DFT results

compound, space group, case, theory, remark, result
AuGa2Pd2, P4/mbm, "(1 0 0)-oriented surface, film 10.7 angstroms in thickness", HSE03+SOC, -, E_vac − EF 4.85 eV
ordered BaMg2In1.5Ga0.5, P-4m2, -, PBEsol, doubtful: it relaxed to a cell whose proportions differ from the given one's by over 8%, electronic density of states near the Fermi level (within about 0.4 eV) 0.640 states/eV per atom
GeOsSc, P-62m, -, AM05, -, electronic density of states near the Fermi level (within about 0.4 eV) 0.294 states/eV per atom
CoNi2, I4_1/amd, "(0 0 1)-oriented surface, film 10.3 angstroms in thickness", PBEsol, -, electronic density of states near the Fermi level (within about 0.2 eV) 1.470 states/eV per atom; maximum local spin moment 1.974 μB
AgCo2Ru, P3m1, "V(Ag)^{0}, periodic cell with 36 atoms", PBEsol, -, average outward movement of the atoms coordinating the defect site -0.039 angstrom; maximum displacement of a host atom from its unrelaxed position 0.066 angstrom
TaW2, C2/m, "(0 0 1)-oriented surface, film 18.2 angstroms in thickness", vdW-DF-cx, -, E_vac − EF 3.36 eV
Ca2IrPd3Ga4, P-4m2, "neutral Ir interstitial, 30-atom cell", HSEsol, -, electronic density of states near the Fermi level (within about 0.4 eV) 0.318 states/eV per atom
gold oxychloride, R-3, "P(O), on 1 of 12 sublattice sites", HSE06, -, energy of substitution 0.70 eV
BGaNP, C2/m, "two-dimensional crystal, N = 5 layers", r2SCAN+D3(BJ), -, electron affinity (EA) 3.97 eV
Fe3Ni2PdPt, P-1, -, HSE03, "doubtful: the cells may be in different spin or electronic states, so their differences needn't come from the stated change", electronic density of states near the Fermi level (within about 0.4 eV) 0.429 states/eV per atom; spin polarization around the Fermi energy -50.37 %; maximum local spin moment 3.344 μB
Cu5Mg, C2/m, "(1 0 0)-oriented surface, film 15.5 angstroms in thickness", PET-OMAD-S (machine-learned potential), -, specific surface energy 1.85 J m⁻²
AlPt6Y2, C2/m, "(0 0 1)-oriented surface, film 18.0 angstroms in thickness", HSE06, -, E_vac − EF 4.62 eV